First-principles data

Compound, System, Functional, Remark, Result
"hydroxylated monoclinic HfO2(-111), with 2.3 terminal OH and 2.3 bridging OH per nm²", "loss peak (mostly the O-H stretch of OH bonded to two Hf) in the infrared difference spectrum (after less before, reacting groups only, field normal to the surface, 20 cm-1 line width) of the step O-H* + RuCp2 → O-Ru(C5H5)* + CpH, 1.3 nm² cell", r²SCAN+rVV10, such values missed their lab check in r2SCAN+rVV10; the product may have lower forms, ν̃_harm 3759 cm⁻¹
bare (110) facet of InP, "etch step PF3(g) → F (on 1 In) + PF2 (on 1 P) (PF3 breaking its P-F bond), 1.47 nm² cell", RPBE//r²SCAN+rVV10, not checked against measurements; the saddle may be that of another motion, "activation energy Ea, referenced to the adsorbed state 0.57 eV; saddle-point energy relative to the separated reactants 0.68 eV; transition-state energy relative to the final state, ETS − EFS 0.28 eV; highest overall barrier between any state and a later state on the energy profile 0.68 eV"